Computed values

amorphous InGaZnO4 quenched at 270 K/ps, In atom (neighbours O at 2.04, 2.25 and 2.36 Å; H at 1.92 Å; nearest metal In at 3.30 Å; 1.8 Å from the defect) with the most spin in its sphere at an O vacancy holding one H (charge 0; as H on metal; the missing O was bonded to 2 In and 1 Zn; nearest metals In at 1.8 Å, In at 2.0 Å, In at 2.6 Å, Ga at 3.2 Å and Ga at 3.3 Å)
functional: LAK on r2SCAN geometries
remark: not checked against measurements; a learned potential made the glass; the isotropic part lacks core polarization; this form is never the stable one in HSE06
¹¹⁵In hyperfine tensor average (A_xx + A_yy + A_zz)/3: 4319 MHz
¹¹⁵In A-tensor principal value (smallest by absolute value): 4217 MHz
second-strongest principal hyperfine coupling to the indium-115 nucleus: 4221 MHz
largest-magnitude eigenvalue of the In-115 hyperfine matrix: 4521 MHz